{"formula": "BaZr3O4N2", "sg": "C2/m", "xc": "HSE06", "calculated E_g (direct) [eV]": 3.67}
{"formula": "V2SiO4", "sg": "Pmma", "xc": "r²SCAN+U", "largest atomic magnetic moment [μ_B]": 2.18, "volume magnetization μ_0M [T]": 0.00, "energy by which FM order is favored over the best competing order [meV per magnetic atom]": -295}
{"formula": "RhPtZn2", "sg": "Fm-3m", "xc": "r2SCAN", "net magnetization [μ_B/atom]": 0.00}
{"formula": "ordered LaErMgIn0.5Al0.5", "sg": "P4mm", "xc": "r2SCAN", "remark": "4f levels left out", "calculated VBM–CBM gap [eV]": 0.00}
{"formula": "TiMo4Ga2", "sg": "Pmm2", "xc": "r2SCAN", "E_f [eV per atom]": -0.27}
{"formula": "Be4SiO3N2", "sg": "Cmc21", "xc": "r2SCAN", "rigidity modulus [GPa]": 170, "elastic modulus [GPa]": 409}
{"formula": "KSr5Ti4TaVN12", "sg": "P4mm", "case": "double counting: fixed, bands: r2scan, kelvin: 600", "xc": "r²SCAN+DMFT at 600 K with a fixed double counting, paramagnetic", "paramagnetic DMFT band gap [eV]": 0.0, "largest long-time local moment (z component, paramagnetic DMFT) [μ_B]": 0.52, "maximum DMFT instantaneous local moment √⟨m_z²⟩ [μ_B]": 1.66}
{"formula": "LiAlHO", "sg": "Cm", "xc": "r²SCAN+rVV10", "E_f [eV per atom]": -1.60}
{"formula": "CaV2TcO8", "sg": "C2/m", "xc": "HSE06", "E_f [eV per atom]": -2.42}
{"formula": "IrP2O5", "sg": "P321", "xc": "r²SCAN+rVV10", "E_f [eV per atom]": -1.73}
{"formula": "Zr3O7", "sg": "P-1", "xc": "r²SCAN+rVV10", "average volume per atom [Å3/atom]": 11.7}
{"formula": "Zn2HfO4", "sg": "Pnnm", "xc": "r2SCAN", "E_f [eV per atom]": -2.51}